First-principles data

r2SCAN with HSE06 band edges predicts that an As interstitial defect in corundum-type Ga2O3 (remark: a lower state may be missing; the guest may have taken a host atom's site; an unsure finite-size correction) has a ZPL energy for hole capture by the +4 charge state of 2.58 eV and a relaxation energy for hole capture in charge state +4 of 1.86 eV.